Calculated properties

gaseous BrF4, name: bromine tetrafluoride by binary-encounter-Bethe (BEB) theory on G0W0 levels//ωB97X-D3(BJ) (remark: not checked against measurements) => 200 eV total electron ionisation (EI) cross-section 7.56 Å², 500 eV total electron ionisation (EI) cross-section 4.97 Å², 1000 eV total electron ionisation (EI) cross-section 3.15 Å²
gaseous AlCl2(OH), name: dichloro(hydroxo)aluminium by binary-encounter-Bethe (BEB) theory on G0W0 levels//ωB97X-D3(BJ) (remark: not checked against measurements) => 200 eV total electron ionisation (EI) cross-section 8.32 Å², 500 eV total electron ionisation (EI) cross-section 4.84 Å², 1000 eV total electron ionisation (EI) cross-section 2.92 Å²